1. Ca2OS5Ti2 (Fmm2): MACE-MPA-0 (machine-learned potential) (remark: doubtful: the cell and its end members may not have kept one structure) CaTiO3–CaTiS3 mixing energy (I4/mcm endmembers as reference) -9.541 meV/atom